At the r2SCAN level, HfZnBi (space group I4/mmm, tetragonal) (+3% shear, axes [110] and [001]) shows an average nearest-neighbor distance of 2.909 Å, a smallest first-neighbour distance of hafnium of 2.898 Å and a first-shell Hf bond distance (max.) of 3.141 Å.
According to vdW-DF-cx, Cu2PbSnSeTe3 (space group Ama2, orthorhombic) (remark: doubtful: it includes the strain energy of another functional's geometry) has an enthalpy of formation of -0.03 eV/atom.